Computed values

- 4H-SiC (P63mc), Mg on Si's site next to vanadium (V, which isn't a vacancy) on Si's site, 4H polytype, charge 0, spin 1/2, on the hexagonal site of Si and the quasi-cubic site of Si, about C1 symmetry: r2SCAN on HSE06 geometries net spin on all the C atoms 0.93 electrons, net spin on all the Mg atoms 0.05 electrons, net spin on all the Si atoms 0.02 electrons, net spin on all the V atoms 0.00 electrons